1. pseudobrookite TiSc$_{2}$O$_{5}$, (001)-oriented surface, film thickness 15.0 Å: DFT-PBEsol surface energy 1.11 J/m2
2. CaTlTeI, Br substituting for I in a sheet, 1 in 9: DFT-PBEsol (remark: doubtful) electron affinity 3.53 eV
3. FrCuF3 (space group I4/mcm), (100) surface, 13.3 Å film: DFT-PBEsol surface energy 0.19 J/m2
4. SnAg$_{2}$BeSe$_{4}$ (space group I-4), (100)-oriented surface, film thickness 8.8 Å: r²SCAN+rVV10 electron affinity 3.94 eV
5. ZnAuHf$_{4}$C$_{2}$ (space group P-6m2), neutral Vac$_{\mathrm{Zn}}$, 32-atom cell, chemical potentials of the pure elements: PET-OMAD-S (machine-learned potential) formation energy 1.57 eV
6. ordered MoGe$_{0.75}$Si$_{1.25}$ (space group P4mm), Ta$_{\mathrm{Mo}}$ (site 4 of 4), 1 out of 16: DFT-HSE06 density of states within about 0.4 eV of the Fermi level 0.123 states/eV per atom
7. VNb$_{3}$Ta$_{2}$N$_{6}$ (space group P-6m2), Sn$_{\mathrm{Nb}}$ (site 2 of 2), 1 out of 12: DFT-r2SCAN lattice constant a 2.942 Å, lattice constant c 16.67 Å, mean distance from the doped site to its 6 nearest neighbours 2.334 Å, change in volume per atom 1.007 %
8. Hf$_{4}$C$_{3}$N (space group P4/mmm), (110)-oriented surface, film thickness 4.6 Å: rev-vdW-DF2 density of states within about 0.2 eV of the Fermi level 0.268 states/eV per atom
9. Al$_{3}$Ga$_{4}$As$_{7}$ (space group P1), Pb$_{\mathrm{Al}}$ (site 2 of 2), 1 out of 6: DFT-r2SCAN (remark: doubtful: the moment doesn't fit the electron count, so bands are partly filled on this k-mesh) net spin moment of the cell 0.824 μB, largest spin moment on one atom 0.096 μB
10. InNi$_{2}$La$_{2}$ (space group P4/mbm): DFT-r2SCAN volume 22.5 Å³/atom
11. Sb3AsS6 (space group P21/m), sheet, 1 layer: rVV10 electron affinity 4.61 eV
12. Heusler SnPd$_{2}$Ti (space group Fm-3m), Pt$_{\mathrm{Pd}}$, 1 out of 16: DFT-PBEsol substitution energy -0.11 eV
13. TlNa$_{3}$I$_{4}$ (space group Cmmm), Te$_{\mathrm{I}}$ (next to 5 Na and 1 Tl), Te doping level: 6.25%: DFT-PBEsol net spin moment of the cell 1 μB, largest spin moment on one atom 0.197 μB
14. AlGaNAs (space group P222$_{1}$): DFT-r2SCAN volume 16.0 Å³/atom
15. RhTiAs (space group F-43m), (110)-oriented surface, film thickness 6.2 Å: SevenNet-0 (machine-learned potential) surface energy 1.13 J/m2
16. WTaS$_{4}$ (space group Pmmn), neutral Vac$_{\mathrm{S}}$ (next to 2 Ta and 1 W), 24-atom cell, chemical potentials of the pure elements: r²SCAN+D3(BJ) formation energy 3.38 eV
17. ReCs$_{3}$O$_{4}$ (space group I-42m), Rb$_{\mathrm{Cs}}$ (site 1 of 2), 1 out of 12: B3PW91 computed widest gap near the Fermi level 3.443 eV, computed gap between filled and empty levels 3.443 eV
18. ordered Cd$_{0.2}$Hg$_{0.6}$Zn$_{0.2}$S (space group Cm), neutral Hg$_{\mathrm{S}}$ (site 1 of 5), supercell of 30 atoms: TPSSh (remark: doubtful) net spin moment of the cell 0.000 μB
19. AlCuF$_{6}$ (space group R-3), neutral H$_{\mathrm{i}}$, supercell of 32 atoms: r²SCAN+D3(BJ) net spin moment of the cell 7 μB, largest spin moment on one atom 1.198 μB
20. MgZnSe2 (space group Pmn21), (100) surface, 4.1 Å film: DFT-HSE06 computed smallest direct gap 3.753 eV
21. AgK$_{2}$Br$_{5}$ (space group I4mm): evGW0@PBEsol computed band gap 1.02 eV
22. SrIrNiSb2, (100) film, about 11 Å thick (on the ordered crystal's own axes), with Rh for the outermost Ir: DFT-r2SCAN density of states within about 0.2 eV of the Fermi level 0.621 states/eV per atom
23. Cu$_{3}$Ni$_{2}$Pt (space group Cm), (010)-oriented surface, film thickness 5.2 Å: DFT-PBEsol surface energy 2.23 J/m2
24. α-magnesium sesquicarbide, O$_{\mathrm{C}}$ (5-fold site), O doping level: 8.33%: DD-PBE0 computed widest gap near the Fermi level 2.650 eV, computed gap between filled and empty levels 2.650 eV